Computed values

crystal & symmetry & theory & small-sphere absorption in water over the 400–700 nm range [μm²/μm³] & small-sphere absorption in water over the 700–1350 nm range [μm²/μm³] \\
\hline
Ca$_2$ZnAl$_3$ & Cm & r2SCAN meta-GGA & 12 & 5.0 \\